DFT results

1. monoclinic ZrO2(-111), hydroxylated (4.5 bridging OH per nm²), dicarbonyl(cyclopentadienyl)(ethyl)ruthenium adsorbed, 1.33 nm² of surface per supercell: r2SCAN+rVV10 closest approach of the molecule's O to any surface Zr atom 2.63 Å, closest approach of the molecule's O to any surface H atom 1.93 Å, Bader net charge of the adsorbate -0.01 e